TlAgCa2O4 (Cmmm)
functional: r2SCAN
atomic volume: 14 A^3/atom